At the transition-state theory on PBEsol with r2SCAN+rVV10's prefactor level, a single Ag adatom on Cu(100) under 3% of biaxial tension (remark: not checked against measurements; the prefactor is assumed, and may be tenfold off) shows a rate per path of the adatom exchange mechanism with a surface-layer atom at 25 °C of 0.044 s⁻¹, a rate per path of the adatom exchange mechanism with a surface-layer atom at 100 °C of 25 s⁻¹, a rate per path of the adatom exchange mechanism with a surface-layer atom at 250 °C of 36000 s⁻¹ and a rate per path of the adatom exchange mechanism with a surface-layer atom at 400 °C of 2e+06 s⁻¹.